Simulation summary

## cubic indium oxide, Fᵢ, charge 0, spin 1/2, about C1 symmetry, nucleus: In with 6 O at 2.12 to 2.27 Å, 2.27 Å from the atom with the most spin
PBEsol on HSE06 geometries results
quadrupolar coupling constant CQ of ¹¹⁵In: 127 MHz
net unpaired spin inside the atomic Voronoi polyhedron: -0.003 electrons

## InGaZnO4 [P2/m], vacancy of In next to a vacancy of O, Ga and Zn ordered in rows, charge 0, spin 1/2, on the In site with 6 O at a mean 2.19 Å and the O site with 3 In and 1 Zn at a mean 2.12 Å, about Cs symmetry, nucleus: In with 6 O at 2.09 to 2.26 Å, 2.22 Å from the atom with the most spin, mean of 2 alike
r2SCAN on HSE06 geometries results
quadrupolar coupling constant CQ of ¹¹⁵In: 141 MHz
net unpaired spin inside the atomic Voronoi polyhedron: -0.006 electrons